Simulation summary

Q: What does r2SCAN+rVV10 give for ZrCp(NMe2)3 adsorbed on Ru(0001), with a full layer of H in fcc hollows (undissociated, 0.99 molecules/nm²) (remark: at best metastable, as a reacted form is lower in r2SCAN+rVV10)?
A: The shortest nonbonded H···Ru distance between adsorbate H and surface Ru is 2.90 Å, the largest Zr-C bond length change upon adsorption is -0.059 Å, the largest Zr-N bond length change upon adsorption is 0.040 Å and the largest C-H bond length change upon adsorption is -0.012 Å.